DFT results

According to SevenNet-0 (machine-learned potential), cubic Hf<sub>6</sub>WSi (Pm-3, cubic) has a lowest optical phonon at the zone centre (negative if imaginary) of 69.59 cm⁻¹.
At the PET-OMat-S (machine-learned potential) level, cubic TbFe4Au (F-43m) shows a lowest optical phonon at the zone centre (negative if imaginary) of 93.96 cm⁻¹.
According to PET-OMAD-S (machine-learned potential), tetragonal ScAuCd (P4/mmm, tetragonal) has a lowest optical phonon at the zone centre (negative if imaginary) of 59.96 cm⁻¹.
According to MACE-MPA-0 (machine-learned potential), cubic Ba<sub>2</sub>BiAsO<sub>6</sub> (Fm-3m, cubic) has a lowest optical phonon at the zone centre (negative if imaginary) of 23.02 cm⁻¹.